Calculated properties

HSE06 on r²SCAN geometries predicts that an O atom (bonded to 2 Ga and 1 Zn at 1.84 to 1.95 Å) in a-In–Ga–Zn–O with cation ratio In:Ga:Zn = 1:1:2 (melt-quench model no. 2, without defects) (remark: such values missed their lab check; a learned potential made the glass) has a ¹⁷O quadrupolar coupling constant C_Q of 5.19 MHz.